Computed values

[HSE06 on r2SCAN geometries] amorphous InGaZnO4 quenched at 3 K/ps, O atom (bonded to 1 In and 3 Zn; 3.30 Å from the defect) at an O vacancy (charge 0; the missing O was bonded to 1 Ga and 3 Zn; nearest metals Ga at 1.6 Å, Zn at 1.8 Å, Zn at 1.8 Å, Zn at 3.1 Å and Ga at 3.4 Å) (remark: such values missed their lab check; a learned potential made the glass): ¹⁷O C_Q = 2.28 MHz
[r2SCAN+rVV10] methylated amorphous SiO2 (a model of SiOCH), with 2.8 Si-CH3 and 1.4 OH per nm², reaction O-H* + Ru(C6H6)(chd) → O-Ru(C6H6)(chd·H)* (Ru(C6H6)(chd) = (benzene)(1,3-cyclohexadiene)ruthenium) at a full inhibitor layer of (dimethylamino)trimethylsilane (bound by SiMe3(NMe2) + H* → SiC3H9* + C2H7N; 0.7 per nm²), 1.45 nm² cell (remark: one patch of a glass that a learned potential made; the slab may have a lower form): partial charge of the reacting O atom at the transition state from Bader analysis = -1.43 e, partial charge of the reacting H atom at the transition state from Bader analysis = 0.48 e, partial charge of the reacting Ru atom at the transition state from Bader analysis = 0.81 e, partial charge of the reacting C atom at the transition state from Bader analysis = -0.16 e
[harmonic transition-state theory on r2SCAN+rVV10//rev-vdW-DF2] ligand detachment step from Ru(C6H6)(chd)* to chd* + Ru(C6H6)* at the Ru(0001) surface, chd: 1,3-cyclohexadiene (remark: the same calculation in rev-vdW-DF2 missed its lab check on barriers; the path may rise further; only an estimate, as no saddle converged): log₁₀ of the forward rate constant kf (s⁻¹) at 200 °C = -2.4, log₁₀ of the forward rate constant kf (s⁻¹) at 300 °C = 0.3, log₁₀ of the forward rate constant kf (s⁻¹) at 400 °C = 2.2, base-10 logarithm of the per-site reverse rate constant in s⁻¹ at 300 °C and unit coverages = -21.5, log10 of the reaction probability per gas-surface collision at 300 °C = 0.0
[r2SCAN+rVV10] atomic Cl adsorbed on hydroxylated monoclinic HfO2(-111), with 2.3 terminal OH, 2.3 bridging OH and 2.3 H2O per nm², 0.76/nm² coverage: surface deformation energy = 0.53 eV, interaction energy between the distorted adsorbate and distorted surface = -1.94 eV, nonlocal dispersion contribution to the adsorption energy = -0.17 eV, change in zero-point energy upon adsorption = 0.03 eV, highest adsorbate harmonic frequency = 238 cm^-1
[ωB97M-V//r2SCAN+rVV10 with a CCSD(T) cluster correction] Si(100)-(2×1):H with one H on each dimer atom, etch step (*Si)2(*SiH)SiF + HF(g) + NH3(g) → (*Si)(*SiH)SiF2 + *SiH + NH3(g) (HF breaking the Si-Si back bond, with NH3 as the proton's relay), 1.18 nm² supercell (remark: r2SCAN+rVV10 missed its lab check on barriers): E(TS) − E(adsorbed state) = 0.98 eV, ETS relative to the separated reactants = 0.10 eV, Ea,rev (from the adsorbed products) = 1.20 eV